Relaxed structures from a DFT study of Co on Ge's site at the perfect screw dislocation in Ge (Fd-3m)

They can include metastable forms and reference structures, such as a clean host or a free molecule. Learned potentials proposed many of the starting structures, and made any amorphous part.

The defect in the dipole's cell (CoGe575, charge -2, net moment 1 μB), relaxed in r2SCAN:
576
Lattice="21.2816 -19.7002 2.0054 20.7081 19.7002 -2.014 0 0 16.0607" pbc="T T T"
Ge 30.176 10.244 -0.997
Ge 27.84 9.475 -0.769
Ge 13.866 6.91 -0.666
Ge 13.869 9.371 -0.737
Ge 25.526 6.192 -0.558
Ge 16.182 10.227 -0.601
Ge 23.175 10.286 -0.566
Ge 16.173 12.696 -0.582
Ge 25.487 13.59 -0.604
Ge 18.554 6.137 -0.491
Ge 20.869 6.983 -0.477
Ge 20.857 9.444 -0.524
Ge 23.166 12.748 -0.516
Ge 18.494 13.518 -0.483
Ge 18.588 3.679 -0.34
Ge 18.465 15.978 -0.349
Ge 20.774 16.826 -0.318
Ge 20.695 19.282 -0.066
Ge 16.45 0.377 -0.029
Ge 40.776 0.406 -0.011
Ge 14.192 -0.48 0.06
Ge 5.832 0.473 0.092
Ge 30.104 0.544 0.282
Ge 25.763 -3.658 0.408
Ge 14.12 -2.943 0.379
Ge 5.708 2.921 0.373
Ge 36.061 3.62 0.403
Ge 28.08 -2.808 0.549
Ge 33.74 2.763 0.56
Ge 8.041 3.669 0.622
Ge 11.84 -3.877 0.667
Ge 8.045 6.149 0.728
Ge 11.827 -6.298 0.751
Ge 30.465 -6.964 0.861
Ge 31.345 6.986 0.907
Ge 10.359 9.422 1.001
Ge 31.355 9.44 0.971
Ge 9.473 -6.994 1.084
Ge 10.36 6.955 1.082
Ge 32.777 -6.152 1.212
Ge 28.994 6.279 1.229
Ge 12.695 10.199 1.226
Ge 32.772 -3.67 1.301
Ge 28.982 3.859 1.309
Ge 26.679 10.288 1.29
Ge 26.675 12.757 1.35
Ge 7.063 -2.776 1.441
Ge 12.753 2.794 1.401
Ge 15.05 6.107 1.392
Ge 17.359 9.409 1.424
Ge 24.351 9.471 1.425
Ge 15.01 13.491 1.427
Ge 22.043 6.168 1.539
Ge 17.369 6.948 1.484
Ge 24.36 7.011 1.46
Ge 19.677 10.248 1.48
Ge 19.663 12.708 1.52
Ge 21.979 13.549 1.515
Ge 4.748 -3.642 1.568
Ge 35.104 -2.918 1.559
Ge 26.706 2.922 1.599
Ge 15.07 3.645 1.555
Ge 10.756 -0.57 1.68
Ge 19.764 2.858 1.704
Ge 22.07 3.707 1.682
Ge 21.944 16.007 1.66
Ge 34.978 -0.47 1.858
Ge 26.643 0.458 1.917
Ge 17.546 -0.454 2.039
Ge 24.385 -0.396 1.998
Ge 2.275 0.437 1.984
Ge 12.974 0.368 1.976
Ge 19.848 0.403 1.985
Ge 37.295 0.377 1.989
Ge 6.966 -0.343 2.123
Ge 20.03 -16.84 2.275
Ge 22.337 -15.987 2.297
Ge 22.243 -3.698 2.303
Ge 17.6 -2.912 2.279
Ge 24.548 -2.843 2.346
Ge 22.318 -13.528 2.435
Ge 19.958 -7.002 2.441
Ge 22.272 -6.156 2.45
Ge 15.293 -3.758 2.388
Ge 37.246 2.825 2.361
Ge 4.537 3.739 2.387
Ge 17.654 -12.768 2.482
Ge 24.633 -12.686 2.511
Ge 17.649 -10.307 2.533
Ge 24.634 -10.224 2.543
Ge 19.966 -9.462 2.485
Ge 15.304 -6.215 2.529
Ge 15.334 -13.613 2.579
Ge 26.959 -6.92 2.616
Ge 10.628 -2.897 2.614
Ge 12.985 -9.497 2.744
Ge 26.951 -9.378 2.681
Ge 12.99 -7.047 2.748
Ge 29.316 -3.647 2.684
Ge 32.548 3.642 2.693
Ge 29.296 -6.121 2.807
Ge 9.197 3.006 2.755
Ge 32.543 6.109 2.825
Ge 30.103 0.591 2.931
Ge 9.097 0.596 3.048
Ge 30.175 10.27 3.034
Ge 33.978 -7.047 3.217
Ge 8.301 -6.133 3.164
Ge 30.197 3.001 3.225
Ge 11.547 6.112 3.16
Ge 8.317 -3.658 3.288
Ge 31.629 -2.888 3.342
Ge 11.548 3.642 3.313
Ge 27.844 7.023 3.297
Ge 13.864 9.397 3.287
Ge 27.844 9.482 3.281
Ge 13.871 6.932 3.357
Ge 16.191 10.212 3.419
Ge 23.172 10.278 3.448
Ge 16.182 12.667 3.443
Ge 25.482 13.577 3.398
Ge 18.545 6.134 3.521
Ge 25.523 6.202 3.469
Ge 20.863 6.977 3.534
Ge 20.852 9.437 3.487
Ge 23.162 12.739 3.496
Ge 18.493 13.518 3.538
Ge 36.276 -3.751 3.56
Ge 3.541 -2.838 3.636
Ge 16.265 2.819 3.623
Ge 25.54 3.744 3.599
Ge 38.584 -2.909 3.687
Ge 23.238 2.894 3.714
Ge 18.577 3.672 3.671
Ge 18.467 15.979 3.677
Ge 20.772 16.826 3.705
Ge 38.531 -0.452 3.937
Ge 27.975 -0.339 3.869
Ge 3.366 -0.393 3.986
Ge 21.01 -0.421 4.025
Ge 16.314 0.371 3.993
Ge 23.293 0.439 3.994
Ge 33.965 0.37 4.006
Ge 40.83 0.4 3.991
Ge 20.679 19.278 3.996
Ge 13.995 -0.496 4.11
Ge 5.627 0.458 4.074
Ge 23.514 -16.81 4.276
Ge 18.853 -16.031 4.322
Ge 18.769 -3.732 4.304
Ge 21.075 -2.877 4.279
Ge 31.751 -0.571 4.304
Ge 18.792 -6.191 4.442
Ge 25.75 -3.639 4.419
Ge 14.119 -2.942 4.394
Ge 5.704 2.921 4.392
Ge 36.063 3.637 4.441
Ge 18.831 -13.571 4.467
Ge 25.805 -13.504 4.522
Ge 21.147 -12.723 4.454
Ge 21.142 -10.262 4.495
Ge 23.46 -9.417 4.536
Ge 16.478 -7.034 4.524
Ge 23.456 -6.955 4.483
Ge 28.066 -2.776 4.536
Ge 14.165 -12.791 4.636
Ge 16.48 -9.493 4.558
Ge 25.776 -6.107 4.577
Ge 11.785 -3.689 4.645
Ge 33.744 2.792 4.601
Ge 28.127 -12.687 4.691
Ge 14.165 -10.336 4.7
Ge 28.129 -10.23 4.704
Ge 7.984 3.857 4.677
Ge 11.783 -6.168 4.755
Ge 7.999 6.277 4.759
Ge 30.466 -6.984 4.883
Ge 31.361 6.943 4.904
Ge 30.457 -9.444 4.957
Ge 10.362 9.428 5.018
Ge 31.359 9.41 4.975
Ge 9.466 -6.967 5.117
Ge 10.355 6.968 5.09
Ge 32.822 -6.295 5.214
Ge 32.829 -3.875 5.29
Ge 29.043 6.148 5.252
Ge 12.693 10.207 5.271
Ge 26.659 10.315 5.307
Ge 7.074 -2.819 5.425
Ge 12.764 2.755 5.448
Ge 29.048 3.67 5.356
Ge 15.049 6.091 5.407
Ge 17.361 9.402 5.449
Ge 24.343 9.472 5.444
Ge 26.656 12.771 5.372
Ge 15.018 13.47 5.445
Ge 17.369 6.939 5.506
Ge 24.35 7.012 5.481
Ge 19.681 10.244 5.496
Ge 19.671 12.705 5.536
Ge 21.988 13.551 5.53
Ge 4.754 -3.661 5.57
Ge 35.112 -2.943 5.572
Ge 26.715 2.921 5.61
Ge 15.079 3.623 5.575
Ge 22.035 6.172 5.555
Ge 9.068 0.55 5.691
Ge 19.756 2.86 5.717
Ge 22.062 3.713 5.697
Ge 21.956 16.012 5.675
Ge 35.178 -0.484 5.917
Ge 26.838 0.472 5.898
Ge 17.543 -0.457 6.008
Ge 6.852 -0.39 5.987
Ge 24.52 -0.388 6.007
Ge 19.828 0.404 5.978
Ge 37.435 0.366 6.011
Ge 12.859 0.324 6.14
Ge 2.275 0.433 6.062
Ge 20.039 -16.847 6.289
Ge 22.344 -15.998 6.309
Ge 22.253 -3.688 6.322
Ge 17.592 -2.912 6.286
Ge 22.325 -13.538 6.449
Ge 15.287 -3.765 6.407
Ge 24.566 -2.836 6.373
Ge 37.269 2.811 6.375
Ge 4.531 3.737 6.402
Ge 17.656 -12.761 6.502
Ge 24.639 -12.693 6.527
Ge 19.969 -9.456 6.504
Ge 19.963 -6.996 6.46
Ge 15.303 -6.223 6.537
Ge 22.279 -6.149 6.468
Ge 15.337 -13.602 6.607
Ge 17.651 -10.301 6.551
Ge 24.632 -10.234 6.558
Ge 26.953 -6.951 6.624
Ge 9.197 2.877 6.622
Ge 12.981 -9.502 6.728
Ge 26.957 -9.418 6.689
Ge 12.98 -7.041 6.711
Ge 29.275 -3.66 6.668
Ge 29.275 -6.13 6.815
Ge 10.628 -3.022 6.777
Ge 32.523 3.615 6.75
Ge 32.53 6.091 6.85
Ge 31.738 -0.619 6.936
Ge 30.18 10.234 7.044
Ge 10.726 -0.613 7.065
Ge 8.279 -6.13 7.196
Ge 31.626 -3.031 7.219
Ge 11.527 6.108 7.168
Ge 33.976 -7.038 7.285
Ge 8.278 -3.659 7.342
Ge 11.508 3.635 7.296
Ge 27.842 7.026 7.262
Ge 13.87 9.363 7.299
Ge 27.84 9.477 7.264
Ge 30.203 2.873 7.381
Ge 13.865 6.905 7.367
Ge 16.187 10.212 7.441
Ge 25.485 13.59 7.428
Ge 18.553 6.139 7.542
Ge 25.528 6.192 7.476
Ge 20.856 9.444 7.508
Ge 23.174 10.287 7.467
Ge 16.182 12.673 7.47
Ge 23.164 12.748 7.517
Ge 36.286 -3.783 7.561
Ge 3.563 -2.843 7.643
Ge 16.282 2.826 7.65
Ge 25.546 3.735 7.619
Ge 20.868 6.983 7.555
Ge 18.498 13.512 7.552
Ge 38.577 -2.91 7.712
Ge 23.237 2.892 7.721
Ge 18.587 3.681 7.693
Ge 18.467 15.97 7.692
Ge 20.774 16.822 7.717
Ge 33.87 0.254 7.905
Ge 38.49 -0.459 8.028
Ge 3.515 -0.393 8.011
Ge 20.996 -0.42 8.019
Ge 27.868 -0.383 8.025
Ge 16.449 0.378 8.003
Ge 23.302 0.435 7.969
Ge 40.782 0.396 8.043
Ge 20.706 19.278 7.976
Ge 14.191 -0.48 8.091
Ge 5.833 0.473 8.122
Ge 23.504 -16.809 8.306
Ge 18.864 -16.03 8.336
Ge 18.763 -3.727 8.316
Ge 21.07 -2.875 8.291
Ge 30.089 0.549 8.31
Ge 25.762 -3.66 8.438
Ge 14.12 -2.944 8.41
Ge 5.708 2.921 8.405
Ge 18.838 -13.572 8.48
Ge 25.806 -13.504 8.547
Ge 21.151 -12.725 8.465
Ge 21.144 -10.265 8.509
Ge 23.46 -9.42 8.55
Ge 16.469 -7.036 8.541
Ge 23.456 -6.96 8.499
Ge 18.784 -6.188 8.457
Ge 36.063 3.599 8.451
Ge 16.474 -9.496 8.575
Ge 25.777 -6.123 8.59
Ge 28.079 -2.809 8.582
Ge 33.763 2.694 8.588
Ge 14.15 -12.786 8.658
Ge 14.148 -10.316 8.715
Ge 11.839 -3.878 8.698
Ge 8.041 3.669 8.653
Ge 28.119 -12.668 8.76
Ge 28.124 -10.214 8.751
Ge 11.827 -6.299 8.783
Ge 8.045 6.149 8.759
Ge 30.461 -6.974 8.892
Ge 31.37 6.927 8.943
Ge 30.459 -9.439 8.975
Ge 10.358 9.422 9.033
Ge 31.369 9.402 9.003
Ge 9.476 -7 9.121
Ge 10.36 6.955 9.113
Ge 32.777 -6.181 9.241
Ge 32.786 -3.71 9.344
Ge 29.005 3.852 9.335
Ge 29.005 6.27 9.255
Ge 12.695 10.196 9.26
Ge 26.679 10.287 9.323
Ge 12.751 2.795 9.433
Ge 15.05 6.107 9.426
Ge 26.675 12.755 9.381
Ge 7.061 -2.774 9.474
Ge 17.369 6.946 9.522
Ge 24.36 7.011 9.493
Ge 17.359 9.407 9.467
Ge 24.35 9.471 9.456
Ge 19.677 10.247 9.514
Ge 15.008 13.498 9.465
Ge 21.979 13.548 9.549
Ge 4.747 -3.642 9.601
Ge 35.125 -2.96 9.55
Ge 26.725 2.92 9.629
Ge 15.069 3.644 9.586
Ge 22.044 6.168 9.571
Ge 19.664 12.706 9.556
Ge 10.755 -0.57 9.71
Ge 19.764 2.858 9.735
Ge 22.071 3.707 9.713
Ge 21.944 16.006 9.694
Ge 34.827 -0.587 10.038
Ge 24.413 -0.395 10.039
Ge 37.194 0.328 10.04
Ge 2.282 0.437 10.02
Ge 12.972 0.368 10.007
Ge 19.847 0.403 10.018
Ge 26.683 0.457 9.964
Ge 17.545 -0.455 10.071
Ge 6.967 -0.341 10.155
Ge 20.021 -16.848 10.318
Ge 22.33 -15.991 10.331
Ge 22.246 -3.697 10.334
Ge 17.599 -2.913 10.31
Ge 15.291 -3.761 10.419
Ge 24.555 -2.844 10.379
Ge 37.218 2.785 10.42
Ge 4.537 3.741 10.417
Ge 22.316 -13.531 10.467
Ge 17.652 -12.777 10.514
Ge 24.632 -12.685 10.542
Ge 19.965 -9.466 10.516
Ge 19.959 -7.004 10.471
Ge 22.274 -6.156 10.48
Ge 15.334 -13.629 10.61
Ge 17.648 -10.314 10.564
Ge 24.636 -10.223 10.574
Ge 26.967 -6.911 10.645
Ge 15.302 -6.219 10.56
Ge 10.627 -2.898 10.644
Ge 26.954 -9.373 10.711
Ge 29.347 -3.622 10.709
Ge 12.987 -9.505 10.774
Ge 12.988 -7.053 10.777
Ge 29.308 -6.104 10.836
Ge 9.197 3.007 10.786
Ge 32.599 3.529 10.787
Ge 30.189 0.579 10.942
Ge 32.574 6.038 10.868
Ge 9.099 0.597 11.08
Ge 30.179 10.257 11.055
Ge 8.3 -6.133 11.195
Ge 11.547 6.115 11.191
Ge 33.981 -7.05 11.253
Ge 8.316 -3.658 11.319
Ge 30.208 2.985 11.253
Ge 11.548 3.644 11.345
Ge 27.852 7.012 11.327
Ge 13.863 9.401 11.322
Ge 27.847 9.473 11.309
Ge 31.667 -2.817 11.354
Ge 13.871 6.935 11.39
Ge 25.483 13.577 11.429
Ge 25.528 6.198 11.497
Ge 20.853 9.437 11.52
Ge 16.186 10.224 11.458
Ge 23.172 10.278 11.479
Ge 16.174 12.685 11.483
Ge 23.163 12.738 11.527
Ge 36.261 -3.742 11.591
Ge 25.549 3.74 11.628
Ge 18.546 6.132 11.554
Ge 20.863 6.977 11.565
Ge 18.491 13.523 11.57
Ge 38.572 -2.906 11.718
Ge 3.54 -2.838 11.668
Ge 16.264 2.818 11.653
Ge 23.244 2.892 11.743
Ge 18.576 3.67 11.702
Ge 18.459 15.983 11.705
Ge 20.766 16.827 11.737
Ge 28.041 -0.346 11.915
Co 34.035 0.571 11.889
Ge 3.372 -0.393 12.018
Ge 38.51 -0.446 11.958
Ge 16.31 0.37 12.023
Ge 23.302 0.437 12.025
Ge 40.816 0.399 12.019
Ge 20.679 19.281 12.016
Ge 13.992 -0.496 12.14
Ge 21.015 -0.422 12.054
Ge 5.631 0.462 12.106
Ge 32.055 -0.444 12.216
Ge 23.515 -16.809 12.307
Ge 18.77 -3.734 12.334
Ge 21.076 -2.878 12.309
Ge 18.826 -16.049 12.361
Ge 25.763 -3.639 12.448
Ge 14.118 -2.944 12.424
Ge 5.705 2.924 12.421
Ge 18.822 -13.584 12.501
Ge 21.14 -12.73 12.485
Ge 21.14 -10.266 12.526
Ge 23.459 -6.955 12.513
Ge 18.791 -6.193 12.472
Ge 35.993 3.615 12.482
Ge 25.806 -13.501 12.552
Ge 16.479 -9.499 12.589
Ge 23.459 -9.419 12.566
Ge 16.477 -7.038 12.554
Ge 25.78 -6.107 12.607
Ge 28.085 -2.78 12.568
Ge 14.169 -12.801 12.666
Ge 28.128 -12.683 12.722
Ge 14.163 -10.343 12.731
Ge 28.132 -10.224 12.734
Ge 11.784 -3.691 12.675
Ge 7.985 3.861 12.707
Ge 11.783 -6.171 12.784
Ge 33.694 2.644 12.805
Ge 8.001 6.282 12.789
Ge 30.47 -6.972 12.911
Ge 31.368 6.931 12.925
Ge 30.459 -9.435 12.988
Ge 10.364 9.437 13.047
Ge 31.36 9.402 12.996
Ge 9.467 -6.975 13.142
Ge 10.357 6.975 13.121
Ge 32.82 -6.267 13.236
Ge 32.834 -3.842 13.297
Ge 29.05 6.135 13.282
Ge 12.692 10.227 13.3
Ge 26.661 10.312 13.335
Ge 29.054 3.655 13.385
Ge 15.05 6.091 13.438
Ge 26.658 12.768 13.4
Ge 7.073 -2.816 13.453
Ge 12.763 2.757 13.48
Ge 17.368 6.94 13.537
Ge 24.351 7.01 13.508
Ge 17.361 9.404 13.478
Ge 24.345 9.47 13.472
Ge 19.681 10.246 13.527
Ge 14.997 13.536 13.465
Ge 4.755 -3.662 13.6
Ge 35.075 -2.819 13.557
Ge 26.719 2.917 13.641
Ge 15.078 3.623 13.606
Ge 22.036 6.171 13.584
Ge 19.67 12.707 13.564
Ge 21.987 13.552 13.56
Ge 35.032 -0.281 13.743
Ge 9.069 0.552 13.723
Ge 19.757 2.858 13.745
Ge 22.063 3.712 13.723
Ge 21.955 16.013 13.703
Ge 26.859 0.469 13.926
Ge 17.54 -0.458 14.035
Ge 6.853 -0.387 14.018
Ge 24.534 -0.39 14.035
Ge 19.825 0.401 14.003
Ge 37.372 0.388 14.003
Ge 2.275 0.434 14.089
Ge 12.859 0.326 14.171
Ge 20.036 -16.848 14.318
Ge 22.342 -15.998 14.338
Ge 17.591 -2.914 14.315
Ge 15.287 -3.766 14.437
Ge 22.258 -3.688 14.351
Ge 24.573 -2.837 14.4
Ge 37.272 2.829 14.389
Ge 4.533 3.74 14.431
Ge 22.324 -13.537 14.478
Ge 17.648 -12.768 14.533
Ge 19.967 -9.458 14.534
Ge 19.963 -6.998 14.49
Ge 22.28 -6.149 14.497
Ge 15.328 -13.615 14.639
Ge 24.639 -12.691 14.556
Ge 17.649 -10.306 14.581
Ge 24.635 -10.231 14.588
Ge 15.303 -6.224 14.567
Ge 26.96 -9.413 14.719
Ge 12.979 -7.043 14.741
Ge 26.959 -6.945 14.655
Ge 29.291 -3.648 14.702
Ge 9.198 2.88 14.651
Ge 12.98 -9.504 14.757
Ge 29.281 -6.119 14.845
Ge 10.629 -3.022 14.807
Ge 32.488 3.684 14.799
Ge 31.762 -0.564 14.919
Ge 32.517 6.14 14.902
Ge 10.727 -0.612 15.096
Ge 8.279 -6.129 15.219
Ge 31.638 -2.977 15.226
Ge 11.528 6.11 15.197
Ge 33.969 -7.011 15.309
Ge 11.509 3.637 15.327
Ge 27.84 7.023 15.287
Ge 8.278 -3.659 15.366
Ge 30.195 2.883 15.433
Ge 36.247 -3.687 15.571
Ge 25.54 3.734 15.644
Ge 38.566 -2.895 15.736
Ge 3.562 -2.842 15.672
Ge 16.283 2.825 15.679
Ge 23.233 2.892 15.749
Ge 33.878 0.354 15.881
Ge 3.513 -0.393 16.038
Ge 20.991 -0.421 16.042
Ge 38.478 -0.443 16.01
Ge 23.294 0.434 15.987
Ge 27.874 -0.376 16.065
Ge 23.507 -16.807 16.332
Ge 18.763 -3.727 16.345
Ge 21.07 -2.876 16.319
Ge 18.866 -16.018 16.361
Ge 18.84 -13.564 16.509
Ge 21.153 -12.72 16.494
Ge 21.146 -10.262 16.538
Ge 23.457 -6.959 16.529
Ge 18.785 -6.187 16.486
Ge 25.808 -13.501 16.576
Ge 16.475 -9.492 16.605
Ge 23.462 -9.418 16.579
Ge 16.47 -7.033 16.571
Ge 25.777 -6.121 16.62
Ge 14.146 -12.775 16.688
Ge 14.149 -10.309 16.746
Ge 28.122 -12.663 16.789
Ge 28.128 -10.209 16.78
Ge 30.463 -9.431 17.005
